| compound | case | functional | remark | transition level above valence band of amorphous InGaZnO4 (+2/0) [eV] |
|---|---|---|---|---|
| Ga vacancy with 3 added H near the amorphous SiO2/amorphous InGaZnO4 interface | 2.6 Å into the amorphous InGaZnO4 from interface 1 | HISS | one site in one model; includes a wider rearrangement of the stack; the same calculation in HSE06 missed its lab check | 1.39 |